Simulation summary

Task: estimate the HSE result for Mg₂HgZn₃S₆ in Cm, #8.
Answer: unit-cell edge length a 14.62 angstrom, lattice parameter b 3.944 angstrom and unit cell dimension c 9.410 angstrom

Q: What does r²SCAN give for Sr₂RuGa₆ in P3̄, #147?
A: The unit-cell edge length a is 6.020 angstrom and the unit cell dimension c is 5.836 angstrom.

Task: estimate the GGA-PBEsol result for a thin film exposing the (100) face of NbNi₈ (~11 Å thick ({110} of the parent cubic lattice)).
Answer: unit-cell edge length a 3.541 angstrom, lattice parameter b 7.487 angstrom, mean nearest-neighbour distance 2.432 angstrom and vertical height h between the lowest and highest atoms 9.879 angstrom

Q: What does GGA-PBEsol give for N substituting for O in K3FeO2 in P41212 (1 in 8)?
A: The unit-cell edge length a is 6.062 angstrom, the unit cell dimension c is 14.32 angstrom, the mean shortest interatomic distance from the doping site is 1.671 angstrom and the change in average atomic volume is 0.654 %.

Q: What does r²SCAN give for Ga substituting for In in In2AsBi in I-42d (1 in 16)?
A: The unit-cell edge length a is 6.488 angstrom, the unit cell dimension c is 12.48 angstrom, the doped-site bond distance d_avg, averaged over the 4 nearest neighbours is 2.646 angstrom and the change in average atomic volume is -1.228 %.

Task: estimate the r²SCAN result for Nb₄Ir₅ in I4/mmm, #139 (remark: doubtful: the cell's symmetry or starting geometry may have kept it from a lower structure).
Answer: unit-cell edge length a 8.542 angstrom and unit cell dimension c 3.906 angstrom

Task: estimate the r²SCAN result for Ti_W in hexagonal tungstia in P6/mmm, #191 (Ti doping level: 16.7%).
Answer: unit-cell edge length a 7.394 angstrom, unit cell dimension c 3.810 angstrom, doped-site bond distance d_avg, averaged over the 6 nearest neighbours 1.937 angstrom and change in average atomic volume 0.763 %

Q: What does r²SCAN give for Sc₂Au₃In in P3̄m1, #164?
A: The unit-cell edge length a is 4.761 angstrom and the unit cell dimension c is 11.82 angstrom.

Task: estimate the r²SCAN result for Ba₈La in I4/mmm, #139.
Answer: unit-cell edge length a 12.99 angstrom and unit cell dimension c 6.529 angstrom

Task: estimate the r2SCAN+rVV10 result for Se_Cl (site 2 of 3) in TcCl₃ (technetium(III) chloride) in R3̄m, #166 (1 out of 18).
Answer: unit-cell edge length a 10.29 angstrom, unit cell dimension c 19.56 angstrom, doped-site bond distance d_avg, averaged over the 2 nearest neighbours 2.501 angstrom and change in average atomic volume -1.298 %

Q: What does r²SCAN give for Cr_Cu in AgCu₂BiF₈ in I422, #97 (1 out of 4)?
A: The unit-cell edge length a is 5.556 angstrom, the unit cell dimension c is 10.55 angstrom, the doped-site bond distance d_avg, averaged over the 4 nearest neighbours is 1.946 angstrom and the change in average atomic volume is 1.008 %.

Task: estimate the r²SCAN result for Li_Si in Si₂CN₄ in Pc, #7 (1 out of 8).
Answer: unit-cell edge length a 7.338 angstrom, lattice parameter b 5.539 angstrom, unit cell dimension c 4.967 angstrom, doped-site bond distance d_avg, averaged over the 4 nearest neighbours 1.952 angstrom and change in average atomic volume 2.066 %

Q: What does r²SCAN give for Au_Co in B2 cobalt monosilicide (Au doping level: 6.25%)?
A: The unit-cell edge length a is 2.794 angstrom, the doped-site bond distance d_avg, averaged over the 8 nearest neighbours is 2.529 angstrom and the change in average atomic volume is 3.395 %.

Q: What does r²SCAN give for Br_Se (site 3 of 3) in wurtzite-stannite copper zinc silicon selenide (1 out of 16)?
A: The unit-cell edge length a is 7.892 angstrom, the lattice parameter b is 6.773 angstrom, the unit cell dimension c is 6.440 angstrom, the doped-site bond distance d_avg, averaged over the 4 nearest neighbours is 2.632 angstrom and the change in average atomic volume is 1.834 %.

Task: estimate the r2SCAN+D3(BJ) result for W substituting for Mo in ZrMo2VS8 in Imm2 (1 in 4).
Answer: unit-cell edge length a 3.268 angstrom, lattice parameter b 24.33 angstrom, unit cell dimension c 5.666 angstrom, doped-site bond distance d_avg, averaged over the 6 nearest neighbours 2.418 angstrom and change in average atomic volume 0.078 %

Task: estimate the r²SCAN result for Sc₄Au₃Sn in R3̄m, #166.
Answer: unit-cell edge length a 4.808 angstrom and unit cell dimension c 24.46 angstrom

Task: estimate the r²SCAN result for Pb substituting for Ga (next to 3 As and 1 P) in InGa3PAs3 in P1 (1 in 12).
Answer: unit-cell edge length a 4.073 angstrom, lattice parameter b 7.099 angstrom, unit cell dimension c 7.077 angstrom, doped-site bond distance d_avg, averaged over the 4 nearest neighbours 2.747 angstrom and change in average atomic volume 2.941 %

Task: estimate the r²SCAN result for As_Te in KAuTe in P6₃/mmc, #194 (1 out of 8).
Answer: unit-cell edge length a 4.651 angstrom, unit cell dimension c 9.920 angstrom, doped-site bond distance d_avg, averaged over the 3 nearest neighbours 2.479 angstrom and change in average atomic volume -1.357 %

Q: What does GGA-PBEsol give for Nb₂FeB₂ in P4/mbm, #127?
A: The unit-cell edge length a is 5.834 angstrom, the unit cell dimension c is 3.254 angstrom, the D_calc is 7.893 g/cm3, the mean nearest-neighbour distance is 2.146 angstrom and the mean Fe–neighbor distance (4 nearest neighbors) is 2.366 angstrom.

Task: estimate the GGA-PBEsol result for Ni_Fe in NbFeB₄ in P6/mmm, #191 (1 out of 4).
Answer: unit-cell edge length a 3.088 angstrom, unit cell dimension c 5.829 angstrom, doped-site bond distance d_avg, averaged over the 12 nearest neighbours 2.215 angstrom and change in average atomic volume 0.594 %

Q: What does r²SCAN give for Al_In in Ti₂InN in R3̄m, #166 (1 out of 7)?
A: The unit-cell edge length a is 3.052 angstrom, the unit cell dimension c is 21.09 angstrom, the doped-site bond distance d_avg, averaged over the 12 nearest neighbours is 2.981 angstrom and the change in average atomic volume is -1.251 %.

Task: estimate the r²SCAN result for Ni_Hg in stannite-type Cu₂HgSnS₄ (1 out of 4).
Answer: unit-cell edge length a 5.536 angstrom, unit cell dimension c 10.82 angstrom, doped-site bond distance d_avg, averaged over the 4 nearest neighbours 2.272 angstrom and change in average atomic volume -2.837 %

Q: What does r²SCAN give for Mn_Ni (site 3 of 3) in IrCo₈Ni₃ in P3m1, #156 (Mn doping level: 11.1%)?
A: The unit-cell edge length a is 2.532 angstrom, the unit cell dimension c is 24.24 angstrom, the doped-site bond distance d_avg, averaged over the 12 nearest neighbours is 2.527 angstrom and the change in average atomic volume is 0.648 %.

Q: What does r²SCAN give for K_Cs in tetragonal caesium superoxide (1 out of 8)?
A: The unit-cell edge length a is 4.316 angstrom, the unit cell dimension c is 7.170 angstrom, the doped-site bond distance d_avg, averaged over the 10 nearest neighbours is 2.923 angstrom and the change in average atomic volume is -3.590 %.

Task: estimate the r²SCAN result for Sn₄GeTe₅ in C2/m, #12.
Answer: unit-cell edge length a 7.700 angstrom, lattice parameter b 4.445 angstrom and unit cell dimension c 18.37 angstrom

Task: estimate the r²SCAN result for Bi substituting for Si (next to 6 Pt and 3 Zr) in Zr3Pt4Si4 in C2/m (1 in 12).
Answer: unit-cell edge length a 7.953 angstrom, lattice parameter b 13.26 angstrom, unit cell dimension c 4.075 angstrom, doped-site bond distance d_avg, averaged over the 9 nearest neighbours 2.856 angstrom and change in average atomic volume 3.281 %

Q: What does r²SCAN give for Al_Zn (site 1 of 3) in MgZnO₂ in P3m1, #156 (Al doping level: 16.7%)?
A: The unit-cell edge length a is 3.238 angstrom, the unit cell dimension c is 15.90 angstrom, the doped-site bond distance d_avg, averaged over the 4 nearest neighbours is 1.864 angstrom and the change in average atomic volume is 1.714 %.

Q: What does r²SCAN give for NaLuPd6O8 in Pm-3?
A: The unit-cell edge length a is 5.743 angstrom.

Task: estimate the HSE result for C substituting for O in LiNbO3-type ZnSnO3 in R3c (1 in 24).
Answer: unit-cell edge length a 5.280 angstrom, unit cell dimension c 14.12 angstrom, doped-site bond distance d_avg, averaged over the 4 nearest neighbours 2.203 angstrom and change in average atomic volume 1.190 %

Q: What does r²SCAN give for IrPdSi in F4̄3m, #216?
A: The unit-cell edge length a is 5.627 angstrom.

Q: What does r²SCAN give for Ca substituting for Ni in L12 Ni3Sn in Pm-3m (4.17% Ca)?
A: The unit-cell edge length a is 3.738 angstrom, the doped-site bond distance d_avg, averaged over the 12 nearest neighbours is 2.763 angstrom and the change in average atomic volume is 4.052 %.

Q: What does r²SCAN give for Pt₅AlSn in P4/mmm, #123?
A: The unit-cell edge length a is 4.003 angstrom and the unit cell dimension c is 7.106 angstrom.